Simulation summary

layered hexagonal (held flat) GaN with Li on 4.17% of the cation sites and Nb on 4.17% of the cation sites, stress-free, one quasi-random Ga44Li2Nb2N48 cell by r2SCAN+rVV10 → cell volume divided by the number of cation sites 22.34 Å^3, c/a axial ratio 1.421
Ba-doped polar orthorhombic HfO2 (Pca2₁) with Ba on 6.25% of cation sites and charge-compensating vacancies on 3.12% of O sites, (001) film, equibiaxial strain 0%, one SQS realization (Hf30Ba2O62), lowest unconstrained path found for polarization switching in 32 f.u. by r2SCAN+rVV10 → VTS per cation 33.66 Å^3, computed band gap (at the transition state) 4.5 eV
rock salt AlN with As on 2.08% of the anion sites, σ = 0, Al48N47As supercell by r2SCAN+rVV10 → cell volume divided by the number of cation sites 16.82 Å^3
Tm-doped polar orthorhombic HfO2 (Pca2₁) with Tm on 6.25% of cation sites and charge-compensating vacancies on 1.56% of O sites, unstressed, one Hf30Tm2O63 SQS, uniform polarization inversion, polar → tetragonal → reversed polar by r2SCAN+rVV10 (remark: the tetragonal structure is distorted; 4f levels left out) → VTS per cation 33.46 Å^3, computed band gap (at the transition state) 4.4 eV
polar orthorhombic (Pca21) HfO2 with Mg on 6.25% of the cation sites and W on 6.25% of the cation sites, stress-free, one quasi-random Hf28Mg2W2O64 cell, uniform polarization reversal with oxygen crossing the cation planes, through Pbcm by r2SCAN+rVV10 → VTS per cation 32.10 Å^3, computed band gap (at the transition state) 2.8 eV
Hf0.5Zr0.5O2:(Ge,Ce) in the polar Pca2₁ phase, on 3.12% and 3.12% of cation sites respectively, unstressed, one Hf15Zr15GeCeO64 SQS, uniform polarization inversion, polar → tetragonal → reversed polar by r2SCAN+rVV10 → VTS per cation 33.82 Å^3, computed band gap (at the transition state) 2.5 eV
erbium-doped Hf0.5Zr0.5O2, antipolar orthorhombic phase (Pbca), 6.25% of cation sites doped, 1.56% of oxygen sites vacant as compensation, in-plane cell vectors of the polar phase's (001) plane scaled by 0% biaxial strain, own orientation of lowest energy, one special quasi-random Hf15Zr15Er2O63 cell by r2SCAN+rVV10 → cell volume divided by the number of cation sites 33.76 Å^3, in-plane film stress, averaged over the two in-plane directions (tensile > 0) 1.6 GPa
antipolar orthorhombic (Pbca) ZrO2 with Y on 6.25% of the cation sites and Mo on 3.12% of the cation sites, stress-free, one quasi-random Zr29Y2MoO64 cell by r2SCAN+rVV10 → cell volume divided by the number of cation sites 33.84 Å^3
tetragonal P42/nmc Hf0.5Zr0.5O2 with Sn substituting 6.25% of the cations, in-plane cell vectors of the polar phase's (111) plane scaled by +2% biaxial strain, own orientation of lowest energy, one special quasi-random Hf15Zr15Sn2O64 cell by r2SCAN+rVV10 (remark: the tetragonal cell is distorted, and is tetragonal only on average) → cell volume divided by the number of cation sites 33.96 Å^3, in-plane film stress, averaged over the two in-plane directions (tensile > 0) 1.1 GPa
antipolar orthorhombic (Pbca) Hf0.5Zr0.5O2 with Sr on 6.25% of the cation sites and Nb on 12.5% of the cation sites, stress-free, one quasi-random Hf13Zr13Nb4Sr2O64 cell by r2SCAN+rVV10 → cell volume divided by the number of cation sites 33.57 Å^3
wurtzite AlN with Zr on 6.25% of the cation sites and compensating vacancies on 2.08% of the cation sites, (0001) film at -1% biaxial strain, one quasi-random Al44Zr3N48 cell, uniform polarization reversal through the layered hexagonal structure by r2SCAN+rVV10 → VTS per cation 18.93 Å^3, c/a at the transition state 1.443, computed band gap (at the transition state) 2.8 eV
polar orthorhombic (Pca21) Hf0.5Zr0.5O2 with Sr on 6.25% of the cation sites and compensating vacancies on 3.12% of the O sites, clamped to the polar phase's (111) plane at +2% biaxial strain, in its own lowest orientation, one quasi-random Hf15Zr15Sr2O62 cell by r2SCAN+rVV10 (remark: the best-oriented polar phase is strongly distorted) → cell volume divided by the number of cation sites 34.51 Å^3, in-plane film stress, averaged over the two in-plane directions (tensile > 0) 3.4 GPa
polar orthorhombic (Pca21) ZrO2 with Nd on 6.25% of the cation sites and compensating vacancies on 1.56% of the O sites, (111) film at +2% biaxial strain, one quasi-random Zr30Nd2O63 cell, uniform polarization reversal with oxygen crossing the cation planes, through Pbcm by r2SCAN+rVV10 (remark: 4f levels left out) → VTS per cation 34.68 Å^3, computed band gap (at the transition state) 3.8 eV
Ca/Hf co-substituted AlN in the layered hexagonal phase, kept flat, with cation-site fractions of 16.7% and 16.7%, respectively, in-plane cell vectors of the wurtzite phase's (0001) plane scaled by -2% biaxial strain, one special quasi-random Al32Ca8Hf8N48 cell by r2SCAN+rVV10 → cell volume divided by the number of cation sites 21.79 Å^3, c/a axial ratio 1.490, in-plane film stress, averaged over the two in-plane directions (tensile > 0) -30.3 GPa
Ba-doped polar orthorhombic Hf0.5Zr0.5O2 (Pca2₁) with Ba on 3.12% of cation sites and charge-compensating vacancies on 1.56% of O sites, in-plane cell vectors of the polar phase's (001) plane scaled by +3% biaxial strain, own orientation of lowest energy, one special quasi-random Zr16Hf15BaO63 cell by r2SCAN+rVV10 → cell volume divided by the number of cation sites 35.00 Å^3, in-plane film stress, averaged over the two in-plane directions (tensile > 0) 7.7 GPa
Pca2₁ Hf0.5Zr0.5O2:C (1.56% anion-site substitution, 1.56% of O sites vacant for charge compensation), zero external stress, single Hf16Zr16CO62 SQS cell, lowest-lying free (unconstrained) switching path found, 32-f.u. cell by r2SCAN+rVV10 → VTS per cation 33.62 Å^3, computed band gap (at the transition state) 3.2 eV
HfO2:(Y,Nb) in the polar Pca2₁ phase, on 6.25% and 6.25% of cation sites respectively, (001) film, +2% biaxial strain, Hf28Y2Nb2O64 SQS cell, homogeneous polarization switching with polar and spacer layers interchanged by r2SCAN+rVV10 → VTS per cation 34.54 Å^3, computed band gap (at the transition state) 3.6 eV
wurtzite ZnS with Cd on 33.3% of the cation sites, stress-free, one quasi-random Zn32Cd16S48 cell by r2SCAN+rVV10 → cell volume divided by the number of cation sites 42.20 Å^3, c/a axial ratio 1.637, mean dimensionless internal parameter, u 0.3747
wurtzite ZnO with Li on 8.33% of the cation sites and Y on 8.33% of the cation sites, stress-free, one quasi-random Zn40Li4Y4O48 cell, uniform polarization reversal through the layered hexagonal structure by r2SCAN+rVV10 → VTS per cation 23.19 Å^3, c/a at the transition state 1.311, computed band gap (at the transition state) 1.4 eV
calcium-doped Hf0.5Zr0.5O2, antipolar orthorhombic phase (Pbca), 6.25% of cation sites doped, 3.12% of oxygen sites vacant as compensation, in-plane cell vectors of the polar phase's (001) plane scaled by 0% biaxial strain, own orientation of lowest energy, one special quasi-random Hf15Zr15Ca2O62 cell by r2SCAN+rVV10 → cell volume divided by the number of cation sites 33.77 Å^3, in-plane film stress, averaged over the two in-plane directions (tensile > 0) 1.4 GPa
HfO2:(Y,Ta) in the polar Pca2₁ phase, on 6.25% and 6.25% of cation sites respectively, (001) film, 0% biaxial strain, Hf28Y2Ta2O64 SQS cell, homogeneous polarization switching with polar and spacer layers interchanged by r2SCAN+rVV10 → VTS per cation 33.34 Å^3, computed band gap (at the transition state) 4.4 eV
wz-AlN with Hf and compensating vacancies on 6.25% and 2.08% of the cation lattice sites, respectively, (0001) film, equibiaxial strain 0%, one SQS realization (Al44Hf3N48), lowest unconstrained path found for polarization switching in 48 f.u. by r2SCAN+rVV10 → VTS per cation 21.61 Å^3, c/a at the transition state 1.615, computed band gap (at the transition state) 3.1 eV
barium-doped Hf0.5Zr0.5O2, antipolar orthorhombic phase (Pbca), 6.25% of cation sites doped, 3.12% of oxygen sites vacant as compensation, in-plane cell vectors of the polar phase's (111) plane scaled by +2% biaxial strain, own orientation of lowest energy, one special quasi-random Hf15Zr15Ba2O62 cell by r2SCAN+rVV10 → cell volume divided by the number of cation sites 34.82 Å^3, in-plane film stress, averaged over the two in-plane directions (tensile > 0) 6.6 GPa
noncentrosymmetric orthorhombic Pca2₁ polymorph of Hf0.5Zr0.5O2, (101) thin film, in-plane biaxial strain +3%, one Hf16Zr16O64 quasirandom supercell, homogeneous ferroelectric switching along the Pbcm path in which O²⁻ penetrates the cation planes by r2SCAN+rVV10 → VTS per cation 34.25 Å^3, computed band gap (at the transition state) 4.5 eV